According to DFT-PBEsol, La2OSe2 (P21/c) (+1.6% biaxial strain parallel to (001)) has a longest La–neighbour distance in the first coordination sphere of 2.458 Å and a strain perpendicular to the (001) plane of -1.279 %.
According to DFT-PBE, RuAlLa (Imma) (+1.5% biaxial strain parallel to (001)) has a longest La–neighbour distance in the first coordination sphere of 2.776 Å and a strain perpendicular to the (001) plane of -1.450 %.
At the DFT-PBEsol level, TaLaBa2O6 (Pmm2) (external pressure of 2 GPa) shows a longest La–neighbour distance in the first coordination sphere of 2.408 Å and a relative volume change of -3.140 %.
According to DFT-PBE, Y5LaO9 (Cm) (+0.8% biaxial strain parallel to (001)) has a longest La–neighbour distance in the first coordination sphere of 2.838 Å and a strain perpendicular to the (001) plane of -0.494 %.
At the DFT-PBEsol level, Zn2Ag2LaNa (Cm) (+0.8% uniaxial deformation along [010]) shows a longest La–neighbour distance in the first coordination sphere of 3.778 Å and an average lateral strain of -0.258 %.
According to DFT-PBE, Al4Pd3Ag3La2 (Amm2) has a longest La–neighbour distance in the first coordination sphere of 3.683 Å.
At the DFT-PBEsol level, LaBrCl2 (Pm) (+3% uniaxial deformation along [100]) shows a longest La–neighbour distance in the first coordination sphere of 3.118 Å and an average lateral strain of -0.734 %.
At the DFT (LDA) level, LaTaO4 (Cmc21) (+0.5% biaxial strain in the (001) plane) shows a longest La–neighbour distance in the first coordination sphere of 2.893 Å.
According to DFT-r2SCAN, CuLaSTe (P21/c) (-0.75% biaxial strain parallel to (010)) has a longest La–neighbour distance in the first coordination sphere of 3.669 Å and a strain perpendicular to the (010) plane of 0.486 %.
According to DFT-PBEsol, TiLa2O5 (Pnma) has a longest La–neighbour distance in the first coordination sphere of 2.551 Å.
According to DFT-PBE, Ta2AlLaS8 (Cm) (-3% biaxial strain parallel to (001)) has a longest La–neighbour distance in the first coordination sphere of 3.104 Å and a strain perpendicular to the (001) plane of 3.011 %.
At the DFT-PBE level, LaLuF6 (P2/m) (+0.8% uniaxial strain along [010]) shows a longest La–neighbour distance in the first coordination sphere of 2.474 Å and an average lateral strain of -0.165 %.